Simulation summary

formula, symmetry, method, net magnetization [Bohr magnetons per atom]
AcZnGe, P-6m2, r2SCAN+rVV10, 0.07
CaZn2As2, P-3m1, HSEsol, 0.00
LiMgAu, Pnma, r²SCAN, 0.00
Ba2Bi2O5, P21/m, PBE, 0.00